First-principles data

crystal, case, method, remark, segregation energy from its most stable site in bulk Ru (negative if bound) (most stable site) [eV]
Co at the (21-31) twin boundary in hcp Ru, 1.07 solute atoms per nm², DFT-PBEsol, the same calculation in r2SCAN missed its lab check, -0.50